r2SCAN+rVV10 run on Mo_3 on Si(100)-(2×1) fully terminated by F at one F per dimer atom, most stable isomer identified, with any surface reaction (remark: this method missed its lab check; an atom lies within the surface; it reacts with the surface, and a lower structure may well be missing) finished: energy per atom relative to the bulk metal = 2.19 eV, binding energy per atom against free atoms (positive if bound) = 3.80 eV
PBEsol run on a 2-atom Rh cluster on β-Si3N4(10-10) with 4.5 NH2 and 4.5 NH per nm², lowest form found, unreacted with the surface (remark: the same calculation in r2SCAN+rVV10 missed its lab check; may include a change of the surface itself; an atom lies within the surface) finished: energy per atom relative to the bulk metal = 3.34 eV, binding energy per atom against free atoms (positive if bound) = 3.34 eV